Simulation summary

According to r2SCAN+rVV10, γ-InSe (R3m) with 6.25 at.% of the In sublattice occupied by Si (1.1×10^21 cm^-3) (bulk layered crystal, periodic array of neutral dopants, site beside 3 Se and 1 In (in its layer's upper half, along z), at the undoped r2SCAN+rVV10 lattice, a competing form, moved to the site beside 3 Se and 1 In (in its layer's lower half, along z), site symmetry 3m) (remark: not checked against measurements) has an energy relative to the preferred form with site symmetry 3m of 0.00 eV, a mean nearest-neighbor distance of Si of 2.445 Å, a shortest nearest-neighbor distance of Si of 2.366 Å, a longest nearest-neighbor distance of Si of 2.681 Å and a displacement of Si from the lattice site of 0.14 Å.